Relaxed structures from a DFT study of these cases:
- N on Si's site with added H near the interface of SiO2 on Si(001) (model 2)
- N on Si's site near the interface of SiO2 on Si(001) (model 2)

They can include metastable forms and reference structures, such as a clean host or a free molecule. Learned potentials proposed many of the starting structures, and made any amorphous part.

A periodic cell (H7NO84Si166), relaxed in r2SCAN:
258
Lattice="12.1738 0 0 0 12.1738 0 0.0833 -0.0539 29.9199" pbc="T T T"
H 12.093 8.21 0.059
Si 9.022 6.921 0.156
Si 4.103 5.255 0.645
Si 7.005 10.73 0.581
O 7.82 7.9 0.666
Si 0.909 0.402 0.849
O 8.598 5.536 0.883
H 3.514 1.225 1.135
Si 10.042 2.989 1.102
O 3.912 6.809 1.052
Si 11.127 7.739 1.067
O 2.032 11.418 1.143
Si 4.901 1.752 1.219
Si 0.003 4.069 1.233
Si 10.885 11.628 1.273
O 2.994 9.096 1.88
Si 7.308 8.811 1.956
Si 6.135 0.05 2.233
Si 8.724 4.588 2.221
Si 1.125 2.324 2.322
Si 4.738 3.761 2.353
Si 12.041 6.061 2.449
Si 3.548 7.645 2.41
Si 9.91 1.136 2.501
Si 10.974 9.63 2.466
Si 2.506 10.555 2.454
Si 6.735 4.266 3.535
Si 5.582 7.988 3.528
Si 9.024 9.167 3.636
Si 4.344 11.485 3.63
Si 7.922 0.647 3.657
Si 2.964 3.001 3.681
Si 1.793 6.666 3.688
Si 10.265 5.454 3.816
Si 0.629 10.203 3.825
Si 11.639 1.799 3.894
Si 6.132 6.112 4.912
Si 3.683 1.157 4.985
Si 7.309 2.47 5.001
Si 2.394 4.833 5.049
Si 4.942 9.706 5.038
Si 8.492 10.975 5.037
Si 9.643 7.335 5.061
Si 0.053 12.088 5.138
Si 10.966 3.65 5.162
Si 1.23 8.415 5.168
Si 4.293 5.463 6.32
Si 1.904 0.544 6.429
Si 5.494 1.812 6.366
Si 9.114 3.022 6.44
Si 7.863 6.685 6.423
Si 11.516 7.872 6.443
Si 3.106 9.077 6.422
Si 6.713 10.338 6.433
Si 10.345 11.522 6.419
Si 0.622 4.255 6.485
Si 4.892 3.642 7.731
Si 6.105 -0.008 7.762
Si 9.752 1.18 7.776
Si 1.267 2.386 7.774
Si 8.508 4.857 7.786
Si 12.158 6.069 7.825
Si 3.696 7.254 7.764
Si 7.3 8.508 7.801
Si 10.961 9.713 7.799
Si 2.49 10.904 7.802
Si 7.936 0.564 9.129
Si 11.61 1.762 9.126
Si 3.084 3.015 9.131
Si 6.695 4.234 9.147
Si 1.849 6.686 9.133
Si 10.338 5.439 9.166
Si 5.484 7.888 9.164
Si 9.146 9.096 9.151
Si 0.632 10.319 9.159
Si 4.306 11.539 9.152
Si 3.674 1.175 10.513
Si 7.301 2.372 10.479
Si 10.989 3.583 10.471
Si 2.481 4.856 10.475
Si 6.121 6.074 10.522
Si 9.777 7.291 10.518
Si 1.25 8.498 10.528
Si 4.888 9.72 10.531
Si 8.55 10.924 10.509
Si 12.195 12.134 10.553
Si 9.157 2.936 11.796
Si 0.651 4.231 11.805
Si 1.873 0.54 11.916
Si 5.494 1.768 11.879
Si 4.294 5.462 11.873
Si 7.959 6.716 11.872
Si 11.599 7.886 11.904
Si 3.064 9.115 11.904
Si 6.733 10.33 11.866
Si 10.352 11.508 11.921
Si 8.632 4.812 13.065
Si 1.286 2.437 13.173
Si 4.939 3.626 13.21
Si 0.101 6.038 13.203
Si 3.74 7.306 13.246
Si 9.661 1.153 13.27
Si 7.4 8.575 13.263
Si 10.998 9.696 13.322
Si 6.034 12.09 13.26
Si 2.412 10.867 13.355
Si 11.607 1.76 14.445
Si 6.847 4.29 14.441
Si 10.414 5.37 14.47
Si 3.116 3.018 14.568
Si 1.92 6.666 14.579
Si 5.59 7.949 14.596
Si 7.756 0.578 14.689
Si 9.19 9.162 14.736
Si 4.273 11.387 14.703
Si 0.589 10.248 14.796
Si 11.035 3.529 15.83
Si 6.619 6.201 15.777
Si 9.619 7.096 15.848
Si 3.501 1.08 15.851
Si 7.285 2.582 15.942
Si 2.694 4.906 15.929
Si 12.051 0.04 15.963
Si 1.18 8.314 16.135
Si 4.858 9.559 16.177
Si 8.45 11.001 16.156
O 8.105 6.624 16.383
O 5.996 2.805 16.972
Si 0.751 4.274 17.002
O 5.676 5.88 17.047
Si 10.045 0.271 17.205
Si 9.313 2.566 17.15
Si 1.696 0.635 17.284
Si 11.578 7.08 17.273
Si 3.236 8.226 17.395
Si 4.7 2.014 17.568
O 0.093 5.646 17.638
Si 4.136 5.97 17.623
Si 6.686 10.185 17.582
H 2.152 11.622 18.067
O 3.533 2.907 18.326
Si 1.873 2.743 18.409
O 8.984 3.215 18.635
O 5.344 1.042 18.684
O 10.737 10.005 18.656
O 11.188 7.488 18.797
O 3.056 8.633 19.022
Si 5.891 11.771 19.126
Si 10.696 11.53 19.223
N 4.2 5.66 19.256
Si 7.239 8.733 19.468
Si 10.402 8.678 19.507
O 6.367 7.372 19.615
O 8.826 8.37 19.557
O 4.614 11.054 19.841
O 12.167 11.903 19.832
O 1.351 3 19.945
Si 9.273 3.136 20.219
Si 5.315 6.301 20.244
O 7.045 12.058 20.223
O 10.883 3.194 20.373
O 9.626 11.518 20.456
Si 2.879 8.376 20.579
H 6.918 9.521 20.683
O 2.419 0.03 20.884
O 8.758 1.765 20.874
Si 8.386 0.211 21.043
Si 0.162 2.946 21.041
O 8.461 4.309 20.997
O 1.449 7.798 20.998
O 11.092 8.877 20.954
Si 3.668 11.194 21.131
Si 0.818 0.06 21.193
O 4.195 7.406 21.216
O 3.099 9.707 21.45
O 6.137 5.532 21.454
O 0.297 1.488 21.735
Si 12.183 7.99 21.747
O 11.57 6.509 21.84
Si 7.299 4.574 22.108
H 4.511 7.726 22.076
O 0.299 4.036 22.21
O 0.574 11.146 22.336
O 4.595 11.601 22.377
H 8.182 12.067 22.456
O 6.625 3.176 22.61
Si 11.92 5.368 22.916
O 0.165 8.738 23.18
O 8.022 5.184 23.452
Si 12.174 10.304 23.571
O 4.861 1.572 23.772
O 10.627 5.193 23.837
O 0.939 5.945 23.822
O 10.633 10.756 23.792
Si 4.556 0.002 23.881
Si 6.061 2.605 24.024
Si 9.23 4.775 24.483
O 3.082 11.912 24.478
O 9.361 3.167 24.661
O 8.139 10.596 24.809
O 5.657 11.47 24.814
O 7.198 1.824 24.888
O 5.458 3.841 24.857
O 3.12 5.203 24.915
O 5.426 6.44 24.88
O 0.871 10.584 24.916
O 6.176 8.921 24.975
Si 9.654 11.092 25.037
O 9.562 0.534 25.219
Si 1.555 5.443 25.211
Si 8.725 1.908 25.44
Si 4.641 5.11 25.384
Si 6.672 10.392 25.432
O 0.861 4.018 25.615
Si 2.304 11.003 25.553
O 9.057 5.498 25.932
Si 5.905 7.619 25.88
O 3.186 9.704 25.948
O 10.263 10.195 26.234
O 1.306 6.637 26.276
O 2.85 2.523 26.429
Si 1.317 2.936 26.744
O 7.244 7.227 26.689
O 0.39 1.583 26.844
O 2.105 11.8 26.941
O 8.752 2.239 27.019
O 4.667 5.104 27.002
O 4.736 7.893 26.959
H 3.539 2.53 27.102
O 6.673 10.465 27.064
Si 8.177 6.011 27.199
Si 3.643 9.007 27.351
O 11.968 8.511 27.507
Si 11.079 9.886 27.584
Si 0.836 0.262 27.708
O 7.231 4.771 27.666
Si 1.041 7.444 27.655
O 11.952 11.226 27.87
O 5.362 2.876 28.031
O 2.353 8.324 28.043
O 1.165 3.704 28.14
Si 5.695 4.472 28.065
O 5.5 0.267 28.274
O 4.376 10.056 28.354
Si 5.809 10.839 28.415
O 9.225 0.153 28.509
Si 8.843 1.729 28.536
O 9.052 6.566 28.457
O 0.838 6.272 28.773
O 9.954 9.789 28.769
Si 5.828 1.668 29.029
O 1.211 0.77 29.2
O 7.417 1.863 29.279
Si 1.273 4.782 29.318
O 9.856 2.635 29.408
O 5.428 5.114 29.515
Si 9.352 11.097 29.601
O 2.837 4.756 29.784

A periodic cell (H7NO84Si166), relaxed in r2SCAN:
258
Lattice="12.1738 0 0 0 12.1738 0 0.0833 -0.0539 29.9199" pbc="T T T"
H 12.104 8.206 0.065
Si 9.027 6.92 0.156
Si 7.008 10.734 0.569
Si 4.108 5.258 0.651
O 7.829 7.906 0.661
Si 0.917 0.402 0.844
O 8.597 5.546 0.901
H 3.523 1.228 1.147
Si 10.044 2.99 1.099
O 3.923 6.812 1.061
Si 11.132 7.738 1.067
Si 4.91 1.756 1.224
Si 0.005 4.07 1.228
O 2.038 11.419 1.151
Si 10.892 11.629 1.269
Si 7.313 8.816 1.948
O 2.998 9.096 1.89
Si 6.142 0.049 2.231
Si 8.727 4.586 2.226
Si 1.129 2.324 2.318
Si 4.743 3.763 2.359
Si 3.553 7.644 2.417
Si 9.915 1.136 2.499
Si 12.042 6.059 2.45
Si 10.979 9.631 2.464
Si 2.511 10.555 2.459
Si 6.739 4.264 3.542
Si 5.59 7.989 3.53
Si 9.028 9.166 3.633
Si 4.353 11.485 3.631
Si 7.928 0.645 3.656
Si 2.967 3 3.682
Si 1.795 6.662 3.69
Si 10.27 5.45 3.821
Si 0.631 10.201 3.827
Si 11.644 1.797 3.892
Si 6.136 6.112 4.915
Si 3.687 1.155 4.985
Si 7.313 2.466 5.004
Si 4.946 9.704 5.039
Si 8.496 10.973 5.036
Si 2.396 4.83 5.052
Si 9.646 7.335 5.061
Si 0.056 12.087 5.139
Si 10.97 3.645 5.166
Si 1.232 8.412 5.169
Si 4.296 5.461 6.322
Si 1.91 0.54 6.428
Si 5.498 1.808 6.368
Si 9.117 3.016 6.444
Si 7.867 6.684 6.426
Si 11.517 7.87 6.445
Si 3.108 9.075 6.423
Si 6.717 10.335 6.433
Si 10.348 11.519 6.419
Si 0.625 4.252 6.488
Si 4.894 3.639 7.731
Si 6.106 -0.014 7.765
Si 9.753 1.172 7.781
Si 1.272 2.38 7.773
Si 8.512 4.854 7.787
Si 12.159 6.067 7.827
Si 3.697 7.252 7.766
Si 7.302 8.506 7.803
Si 10.965 9.712 7.801
Si 2.49 10.9 7.804
Si 7.936 0.553 9.135
Si 11.617 1.752 9.122
Si 3.087 3.01 9.131
Si 6.698 4.23 9.147
Si 1.849 6.685 9.135
Si 10.341 5.435 9.169
Si 5.485 7.885 9.166
Si 9.148 9.096 9.152
Si 0.633 10.316 9.165
Si 4.307 11.532 9.155
Si 3.67 1.168 10.513
Si 7.303 2.366 10.478
Si 11.001 3.573 10.464
Si 2.48 4.852 10.474
Si 6.123 6.071 10.522
Si 9.78 7.292 10.516
Si 1.251 8.495 10.534
Si 4.887 9.714 10.538
Si 8.548 10.914 10.522
Si 12.192 12.131 10.562
Si 9.172 2.917 11.782
Si 0.656 4.222 11.808
Si 1.873 0.534 11.924
Si 5.493 1.756 11.873
Si 4.292 5.461 11.87
Si 7.963 6.716 11.868
Si 11.597 7.885 11.907
Si 3.062 9.114 11.914
Si 6.729 10.316 11.882
Si 10.348 11.505 11.936
Si 8.673 4.807 13.028
Si 1.286 2.43 13.183
Si 4.929 3.616 13.194
Si 0.1 6.034 13.198
Si 9.655 1.153 13.286
Si 3.728 7.295 13.252
Si 7.396 8.557 13.286
Si 10.996 9.691 13.332
Si 6.029 12.085 13.264
Si 2.407 10.864 13.37
Si 6.878 4.263 14.363
Si 11.605 1.756 14.46
Si 10.422 5.365 14.473
Si 3.123 3.005 14.578
Si 1.904 6.666 14.583
Si 5.559 7.957 14.623
Si 7.736 0.573 14.708
Si 9.188 9.167 14.75
Si 4.274 11.384 14.71
Si 0.584 10.242 14.812
Si 6.666 6.187 15.659
Si 11.026 3.525 15.844
Si 9.631 7.094 15.846
Si 3.521 1.076 15.874
Si 7.277 2.605 15.936
Si 2.655 4.893 15.923
Si 12.048 0.039 15.98
Si 1.181 8.305 16.15
Si 4.875 9.577 16.207
Si 8.444 11.002 16.18
O 8.099 6.604 16.357
O 5.945 2.987 16.947
Si 0.737 4.258 17.036
O 5.694 5.643 16.961
Si 10.039 0.272 17.229
Si 9.296 2.572 17.166
H 5.869 4.685 17.186
Si 1.701 0.623 17.299
Si 11.572 7.075 17.297
Si 3.245 8.266 17.427
Si 4.732 2.034 17.578
Si 6.705 10.169 17.621
O 0.095 5.643 17.659
Si 4.025 5.966 17.659
H 2.153 11.604 18.072
Si 1.871 2.718 18.442
O 3.54 2.843 18.377
O 5.582 1.106 18.583
O 8.948 3.257 18.624
O 10.675 9.996 18.666
O 11.132 7.478 18.8
O 3.034 8.663 19.009
Si 5.926 11.797 19.128
N 4.304 5.523 19.203
Si 10.681 11.517 19.248
O 6.344 7.312 19.522
Si 7.198 8.68 19.504
Si 10.372 8.671 19.543
O 8.797 8.368 19.632
O 4.553 11.22 19.766
O 12.163 11.881 19.823
O 1.328 2.99 19.961
Si 9.242 3.164 20.215
O 10.856 3.212 20.341
Si 5.212 6.374 20.306
O 7.041 12.012 20.277
O 9.629 11.534 20.491
Si 2.974 8.354 20.612
H 6.813 9.464 20.698
O 8.725 1.776 20.828
O 2.39 0.098 20.887
Si 0.118 2.948 21.044
O 8.439 4.326 21.002
O 1.484 7.837 20.988
O 11.115 8.884 20.955
Si 8.384 0.227 21.07
O 4.191 7.408 21.104
Si 3.643 11.248 21.097
Si 0.796 0.067 21.194
O 6.111 5.545 21.444
O 3.092 9.771 21.381
O 0.218 1.481 21.719
Si 0.06 8.004 21.734
O 11.604 6.523 21.822
Si 7.258 4.608 22.103
O 0.255 4.03 22.215
O 0.571 11.156 22.341
O 4.59 11.664 22.329
H 8.203 12.129 22.494
O 6.609 3.194 22.615
Si 11.912 5.386 22.911
O 0.176 8.74 23.181
O 8.004 5.198 23.449
Si 12.18 10.302 23.572
O 4.859 1.581 23.788
O 10.608 5.234 23.823
O 0.94 5.932 23.822
O 10.638 10.756 23.793
Si 4.557 0.008 23.851
Si 6.061 2.613 24.029
Si 9.217 4.796 24.47
O 3.087 11.902 24.457
O 9.367 3.188 24.657
O 8.148 10.618 24.812
O 5.661 11.462 24.772
O 7.211 1.827 24.877
O 5.465 3.832 24.892
O 3.13 5.201 24.924
O 5.466 6.423 24.912
O 0.872 10.588 24.919
O 6.202 8.921 24.987
Si 9.664 11.106 25.035
O 9.581 0.551 25.211
Si 1.564 5.44 25.206
Si 8.736 1.922 25.428
Si 4.649 5.112 25.396
Si 6.675 10.401 25.416
Si 2.313 11.003 25.541
O 0.869 4.017 25.621
O 9.048 5.509 25.928
Si 5.921 7.623 25.886
O 3.192 9.707 25.948
O 10.27 10.215 26.24
O 1.307 6.634 26.273
O 2.853 2.499 26.436
Si 1.327 2.934 26.745
O 7.253 7.25 26.723
O 0.393 1.585 26.851
O 2.115 11.805 26.929
O 8.758 2.245 27.012
O 4.65 5.102 27.019
O 4.743 7.896 26.961
H 3.556 2.56 27.091
O 6.666 10.5 27.052
Si 8.179 6.019 27.2
Si 3.648 9.006 27.344
O 11.971 8.511 27.507
Si 1.047 7.444 27.648
Si 11.09 9.89 27.581
Si 0.85 0.261 27.703
O 7.229 4.78 27.669
O 11.969 11.223 27.881
O 5.365 2.882 28.04
O 2.358 8.323 28.04
O 1.185 3.703 28.144
Si 5.694 4.479 28.068
O 5.481 0.274 28.288
O 4.376 10.055 28.356
Si 5.802 10.848 28.403
O 9.239 0.157 28.506
Si 8.847 1.731 28.526
O 9.066 6.552 28.464
O 0.843 6.275 28.773
O 9.964 9.79 28.77
Si 5.83 1.673 29.031
O 1.228 0.767 29.199
O 7.421 1.853 29.274
Si 1.279 4.786 29.314
O 9.854 2.638 29.407
O 5.434 5.113 29.526
Si 9.359 11.099 29.594
O 2.837 4.762 29.804

A periodic cell (H7NO84Si166), relaxed in r2SCAN:
258
Lattice="12.1738 0 0 0 12.1738 0 0.0833 -0.0539 29.9199" pbc="T T T"
H 12.105 8.203 0.059
Si 9.03 6.922 0.162
Si 7.011 10.735 0.573
Si 4.107 5.259 0.653
O 7.832 7.909 0.664
Si 0.92 0.403 0.843
O 8.598 5.547 0.902
H 3.524 1.229 1.144
Si 10.045 2.993 1.1
O 3.923 6.814 1.061
Si 11.136 7.74 1.068
Si 4.912 1.756 1.224
Si 0.006 4.073 1.227
O 2.041 11.421 1.151
Si 10.894 11.631 1.27
O 3.001 9.099 1.89
Si 7.316 8.818 1.952
Si 6.143 0.051 2.234
Si 8.729 4.588 2.229
Si 1.131 2.327 2.317
Si 4.744 3.764 2.359
Si 3.556 7.648 2.418
Si 9.917 1.138 2.499
Si 12.047 6.062 2.45
Si 10.983 9.634 2.465
Si 2.514 10.558 2.461
Si 6.74 4.268 3.542
Si 5.591 7.993 3.532
Si 9.032 9.17 3.635
Si 4.353 11.489 3.634
Si 7.93 0.649 3.658
Si 2.967 3.004 3.682
Si 1.798 6.667 3.692
Si 10.274 5.455 3.821
Si 0.634 10.206 3.829
Si 11.646 1.802 3.892
Si 6.139 6.116 4.917
Si 3.687 1.161 4.988
Si 7.315 2.471 5.005
Si 4.949 9.709 5.042
Si 8.499 10.978 5.038
Si 2.399 4.835 5.053
Si 9.649 7.338 5.063
Si 0.058 12.092 5.14
Si 10.974 3.651 5.165
Si 1.235 8.417 5.171
Si 4.299 5.467 6.323
Si 1.908 0.549 6.431
Si 5.499 1.815 6.369
Si 9.12 3.025 6.443
Si 7.87 6.689 6.428
Si 11.52 7.875 6.447
Si 3.11 9.081 6.426
Si 6.72 10.341 6.436
Si 10.349 11.526 6.422
Si 0.627 4.258 6.489
Si 4.897 3.646 7.733
Si 6.11 -0.004 7.764
Si 9.757 1.184 7.78
Si 1.27 2.389 7.78
Si 8.514 4.859 7.791
Si 12.161 6.072 7.829
Si 3.7 7.258 7.768
Si 7.305 8.511 7.806
Si 10.964 9.717 7.802
Si 2.493 10.909 7.804
Si 7.94 0.569 9.131
Si 11.612 1.768 9.133
Si 3.089 3.016 9.133
Si 1.853 6.69 9.136
Si 6.699 4.237 9.152
Si 10.343 5.441 9.174
Si 5.487 7.892 9.17
Si 9.15 9.101 9.157
Si 0.633 10.326 9.16
Si 4.311 11.543 9.153
Si 3.68 1.178 10.517
Si 7.303 2.375 10.485
Si 10.99 3.587 10.485
Si 2.482 4.856 10.475
Si 6.124 6.078 10.528
Si 9.781 7.294 10.523
Si 1.253 8.506 10.526
Si 4.891 9.727 10.536
Si 8.553 10.931 10.512
Si 12.197 12.14 10.558
Si 9.151 2.943 11.809
Si 0.661 4.228 11.813
Si 1.88 0.539 11.918
Si 5.498 1.77 11.887
Si 4.292 5.462 11.874
Si 7.961 6.723 11.878
Si 11.605 7.893 11.904
Si 3.062 9.125 11.905
Si 6.736 10.343 11.87
Si 10.352 11.52 11.927
Si 8.622 4.82 13.08
Si 1.298 2.43 13.181
Si 4.934 3.627 13.216
Si 0.11 6.044 13.199
Si 3.731 7.308 13.236
Si 9.658 1.162 13.284
Si 7.404 8.588 13.264
Si 11.003 9.705 13.32
Si 6.036 12.095 13.275
Si 2.412 10.872 13.367
Si 11.614 1.761 14.448
Si 6.83 4.295 14.461
Si 10.422 5.377 14.46
Si 3.13 2.991 14.586
Si 1.923 6.672 14.585
Si 5.579 7.961 14.575
Si 7.75 0.593 14.711
Si 9.198 9.18 14.736
Si 4.275 11.383 14.718
Si 0.583 10.253 14.805
Si 11.071 3.547 15.817
Si 6.624 6.236 15.76
Si 9.635 7.108 15.828
Si 3.524 1.065 15.898
Si 2.718 4.901 15.915
Si 12.039 0.047 15.975
Si 7.273 2.601 15.969
Si 1.175 8.317 16.142
Si 4.835 9.534 16.18
Si 8.466 11.018 16.173
O 8.111 6.655 16.373
O 5.973 2.853 16.989
Si 0.78 4.291 17.03
Si 9.33 2.632 17.136
O 5.74 6.052 17.133
Si 10.042 0.313 17.242
Si 1.687 0.624 17.293
Si 11.567 7.087 17.273
Si 3.205 8.219 17.441
Si 4.736 1.992 17.63
Si 4.117 5.946 17.629
Si 6.68 10.171 17.559
O 0.105 5.664 17.655
H 2.131 11.611 18.081
Si 1.863 2.712 18.439
O 3.533 2.811 18.413
H 6.352 6.717 18.441
O 9.056 3.418 18.566
O 5.516 1.05 18.696
O 10.645 10.041 18.708
O 11.097 7.502 18.77
O 3.008 8.65 19.029
Si 5.897 11.723 19.142
N 4.253 5.496 19.215
Si 10.691 11.572 19.267
O 6.413 7.164 19.353
Si 7.217 8.691 19.418
Si 10.385 8.694 19.551
O 8.794 8.412 19.685
O 4.55 11.092 19.784
O 12.184 11.902 19.834
O 1.263 2.957 19.947
Si 9.198 3.165 20.155
Si 5.134 6.264 20.349
O 7.044 11.799 20.286
O 10.785 3.031 20.433
O 8.462 1.794 20.547
O 9.67 11.648 20.538
Si 2.977 8.336 20.622
H 6.618 9.201 20.662
O 2.417 0.058 20.898
O 11.156 8.873 20.95
Si 8.334 0.263 21.012
O 8.447 4.324 21.004
O 1.515 7.769 21.032
Si 0.093 2.886 21.068
O 4.264 7.437 21.088
Si 3.652 11.194 21.119
Si 0.824 0.041 21.212
O 3.082 9.727 21.434
O 6.126 5.547 21.452
Si 0.075 7.975 21.748
O 0.283 1.45 21.786
O 11.587 6.508 21.822
Si 7.279 4.592 22.115
O 0.216 4.012 22.197
O 0.583 11.105 22.33
O 4.613 11.627 22.335
H 8.187 0.143 22.463
O 6.615 3.189 22.619
Si 11.904 5.368 22.907
O 0.174 8.71 23.196
O 8.014 5.197 23.453
Si 12.183 10.278 23.574
O 4.868 1.564 23.772
O 10.615 5.234 23.844
O 0.952 5.905 23.798
O 10.644 10.743 23.791
Si 4.564 -0.01 23.85
Si 6.06 2.601 24.032
O 3.088 11.893 24.446
Si 9.223 4.79 24.483
O 9.365 3.181 24.651
O 8.149 10.617 24.802
O 5.66 11.455 24.787
O 7.211 1.821 24.882
O 5.455 3.822 24.885
O 3.134 5.21 24.922
O 5.477 6.412 24.91
O 0.876 10.575 24.919
O 6.212 8.913 24.986
Si 9.667 11.1 25.03
O 9.584 0.546 25.204
Si 1.564 5.437 25.197
Si 8.739 1.914 25.43
Si 4.652 5.107 25.398
Si 6.682 10.394 25.421
Si 2.317 10.997 25.536
O 0.874 4.014 25.617
O 9.047 5.499 25.938
Si 5.927 7.615 25.885
O 3.201 9.704 25.941
O 10.267 10.211 26.238
O 1.293 6.637 26.253
O 2.86 2.508 26.428
Si 1.332 2.932 26.743
O 7.256 7.243 26.725
O 0.399 1.582 26.847
O 2.119 11.804 26.921
O 8.766 2.241 27.011
O 4.656 5.097 27.018
O 4.744 7.888 26.952
H 3.558 2.54 27.092
O 6.677 10.49 27.055
Si 8.18 6.013 27.211
Si 3.652 9.001 27.338
O 11.97 8.51 27.501
Si 1.044 7.441 27.635
Si 11.089 9.889 27.579
Si 0.855 0.258 27.7
O 7.231 4.774 27.676
O 11.972 11.221 27.871
O 5.364 2.876 28.04
O 2.358 8.318 28.025
O 1.188 3.698 28.143
Si 5.695 4.473 28.073
O 5.486 0.268 28.285
O 4.383 10.048 28.349
Si 5.808 10.842 28.406
O 9.243 0.157 28.506
Si 8.85 1.73 28.528
O 9.068 6.552 28.469
O 0.843 6.27 28.758
O 9.967 9.791 28.77
Si 5.831 1.667 29.031
O 1.233 0.762 29.195
O 7.423 1.851 29.27
Si 1.28 4.785 29.311
O 9.855 2.642 29.407
O 5.433 5.112 29.527
Si 9.363 11.099 29.596
O 2.837 4.766 29.799
